HfPd₄Te₅Se₅ in P3m1, #156, neutral vacant Te site (Va_Te) (site 3 of 5), 45 atoms per supercell, pure elements as reference by MACE-MPA-0 (machine-learned potential) (remark: doubtful: it includes the strain energy of another functional's geometry) => formation energy E_f 0.62 eV
TaWSe₄ in Pmma, #51, 2D slab, number of layers: 1 by r2SCAN+rVV10 => ΔHf -0.68 eV/atom
Ag₃SF₂ in C2/m, #12, P substituting for S (P_S), substituted fraction x = 1/5 by DFT (r2SCAN) (remark: doubtful: it includes the strain energy of another functional's geometry) => substitution energy 0.80 eV
TaCr₂S₆ in P3̄1m, #162 by SevenNet-l3i5 (machine-learned potential) (remark: doubtful: it includes the strain energy of another functional's geometry) => TaS₂–CrS₂ mixing energy (P3̄m1 endmembers as reference) -65.74 meV atom⁻¹
MgScHf(100) surface in P4/nmm, #129, t_film = 11.1 Å by DFT (r2SCAN) => WF 3.24 eV
Sn₅SSe₄(100) surface in C2/m, #12, t_film = 12.1 Å by DFT (LDA) (remark: doubtful: the cells may differ in a second way, such as a distortion that only some of them made, so their differences needn't come from the stated change) => ionization potential (IP) 5.05 eV
Ti6C2N in P42/mnm, (100) surface, 7.4 Å film by DFT (r2SCAN) => surface energy per unit area 2.89 J m⁻²
Zr4Rh4In3Ga in Imm2 by DFT-PBEsol => volume 17.8 Å^3/atom
In₈P₅As₃ in P3m1, #156, neutral In self-interstitial (Inᵢ), 48 atoms per supercell, pure elements as reference by DFT (LDA) (remark: doubtful: it includes the strain energy of another functional's geometry) => formation energy E_f 1.70 eV
ZnAl3 in P4/mmm by HISS => computed band gap 0.00 eV
AuCu in Pm-3m, (110) surface, 4.3 Å film by DFT (r2SCAN) => surface energy per unit area 1.15 J m⁻²
SrRuPb₂O₆ in P2₁/c, #14 by SevenNet-l3i5 (machine-learned potential) (remark: without LO-TO splitting) => highest optical phonon frequency at Γ 590 cm-1
Ba₆PdAg₅ in C2/m, #12, neutral Pd self-interstitial (Pdᵢ), 36 atoms per supercell, pure elements as reference by vdW-DF2 (remark: doubtful: it includes the strain energy of another functional's geometry) => formation energy E_f 0.52 eV
NbMoS₃Se in Pm, #6, 2D slab, number of layers: 1 by rVV10 => density of states within about 0.2 eV of the Fermi energy 0.641 states/eV per atom
CePdSb in P6₃/mmc, #194 by r2SCAN+SOC => computed band gap 0.00 eV
Ag₂NiCr₂Se₆ in C2/m, #12, neutral Ni antisite on the Cr site (Ni_Cr), 33-atom supercell by PBEsol+DMFT => largest long-lived d-shell local moment in the paramagnetic state 3.290 μ_B, largest equal-time local magnetic moment of any d shell 3.505 μ_B
Ga₂Ti₂O₇(010) surface in P2₁/c, #14, t_film = 14.7 Å by WC (remark: doubtful: it includes the strain energy of another functional's geometry) => surface energy per unit area 1.02 J m⁻²
Zr₂Mo₃Si₄ in P2₁/c, #14 by TASK => density of states within about 0.4 eV of the Fermi energy 0.511 states/eV per atom
Ti₃Nb₂Al₂ in R3̄m, #166, neutral Nb antisite on the Ti site (Nb_Ti) (next to 6 Al, 2 Nb and 6 Ti), 28 atoms per supercell, pure elements as reference by hybrid DFT (HSE06) (remark: doubtful: it includes the strain energy of another functional's geometry) => formation energy E_f 0.09 eV
Ba₃MgAg₃ in P1̄, #2, neutral vacant Ba site (Va_Ba) (7-fold site), 28 atoms per supercell, pure elements as reference by DFT-PBEsol => formation energy E_f 1.81 eV
Si₄C in I4₁/amd, #141, As substituting for Si (As_Si) (next to 2 C), substituted fraction x = 1/40 by DFT (r2SCAN) => lattice constant c 25.43 Å, volume change per atom 0.533 %
Fe5Ir in P4/mmm, (101) surface, 8.0 Å film by r2SCAN+rVV10 => density of states within about 0.2 eV of the Fermi energy 0.632 states/eV per atom, electron spin polarization in an energy window around EF -44.43 %, largest local spin magnetic moment μ_spin 3.310 μ_B
Ir₂CoZn(100) surface in I4̄m2, #119, t_film = 9.2 Å by DFT-PBEsol (remark: doubtful) => WF 5.18 eV
Ni₄In₆BiSb in Amm2, #38 by optPBE-vdW (remark: doubtful: it includes the strain energy of another functional's geometry) => Ni₂In₃Bi–Ni₂In₃Sb mixing energy (Fmm2 endmembers as reference) -1.350 meV atom⁻¹
BeHg₄S₅ in I4̄, #82 by DFT (r2SCAN) => volume 23.2 Å^3/atom
KScSeTe in R3m by DFT-PBEsol => lowest optical phonon frequency at Γ (imaginary shown as negative) 98.23 cm-1, mean high-frequency relative permittivity 8.057, n_avg (long-wavelength limit, mean over directions) 2.839
gamma-indium monoselenide, Na substituting for Se (Na_Se) (site 2 of 2), substituted fraction x = 1/14 by r2SCAN+D3(BJ) => computed maximum gap around the Fermi energy 0.980 eV, computed electronic gap between occupied and empty levels 0.000 eV [experiment: undoped InSe (rhombohedral, R3m): band gap = 1.32 eV (indirect)]
Y₄CS₃ in I4/mmm, #139 by PET-OMat-S (machine-learned potential) => elastic stiffness constant C44 42.30 GPa, ν_VRH 0.237, longitudinal sound velocity vl (polycrystalline) 6.039 km s⁻¹, S-wave velocity of the polycrystalline material 3.546 km s⁻¹, θD from the mean sound velocity 429.8 K
YScPd₂Ga₂(101̄0) surface in P3̄m1, #164, t_film = 11.4 Å by WC => WF 4.27 eV
ZrV₃C₄(112̄0) surface in R3̄m, #166, t_film = 7.5 Å by DFT (LDA) (remark: doubtful: it includes the strain energy of another functional's geometry) => surface energy per unit area 3.40 J m⁻²
YPtPdIn(110) surface in F4̄3m, #216, t_film = 4.7 Å by DFT-PBEsol => density of states within about 0.2 eV of the Fermi energy 0.517 states/eV per atom
Nb5Pd4Au in P4/mmm, (110) surface, 7.9 Å film by DFT-PBEsol => computed band gap 0.00 eV